Hf2Au in I4/mmm, neutral H interstitial, under -0.75% of biaxial strain in the (001) plane, 27-atom cell
functional: DFT (PBE)
N(E) within ~0.4 eV of E_F: 0.502 states/eV per atom

ordered Sn0.25Si0.75 in P-6m2
functional: DFT (PBE)
remark: doubtful: the k-mesh, or the interpolation on it, may be too coarse
N(E) within ~0.4 eV of E_F: 0.094 states/eV per atom

C6 Mo1 Nb1 Ta4 in Cm
functional: DFT (PBEsol)
N(E) within ~0.4 eV of E_F: 0.344 states/eV per atom

MoCrC2 in P63/mmc, neutral Mo-on-Cr antisite, 32-atom cell
functional: DFT (PBEsol)
N(E) within ~0.4 eV of E_F: 0.370 states/eV per atom

WMoAl10 in P312, Zn substituting for Al (site 1 of 5), 10% Zn
functional: DFT (r2SCAN)
remark: doubtful
N(E) within ~0.4 eV of E_F: 0.294 states/eV per atom

ordered Sn0.25Ge0.75 in P63mc, neutral Ge-site vacancy (V_Ge) (next to 3 Ge and 1 Sn), 32-site supercell
functional: PBEsol+D3(BJ)
N(E) within ~0.4 eV of E_F: 0.228 states/eV per atom

ordered Si0.5Sn0.5 in R3m
functional: DFT (PBE)
N(E) within ~0.4 eV of E_F: 0.102 states/eV per atom

C1 Ge3 in P3m1, neutral Ge-site vacancy (V_Ge) (site 6 of 6), 32-site supercell
functional: AM05
N(E) within ~0.4 eV of E_F: 0.175 states/eV per atom

C2 Hf5 N3 in C2/m
functional: DFT (PBEsol)
N(E) within ~0.4 eV of E_F: 0.242 states/eV per atom

Al4 Ba1 in I4/mmm, at a (001) biaxial strain of +1.5%
functional: revPBE+D3(BJ)
N(E) within ~0.4 eV of E_F: 0.284 states/eV per atom

ordered Sn0.375Si0.625 in P3m1, B-for-Si substitution (B_Si) (site 3 of 5), substituted fraction x = 1/20
functional: DFT (PBE)
N(E) within ~0.4 eV of E_F: 0.097 states/eV per atom

Al5 Ni3 in C2/m
functional: DFT (r2SCAN)
N(E) within ~0.4 eV of E_F: 0.371 states/eV per atom